formula & space group & method & remark & alloy formation enthalpy from the Amm2 parent compounds AuAg$_{4}$Sn and AuAg$_{4}$In [meV atom⁻¹] \\
\hline
Au$_{2}$Ag$_{8}$InSn & Cm, monoclinic & AM05 & doubtful: it includes the strain energy of another functional's geometry & 0.076 \\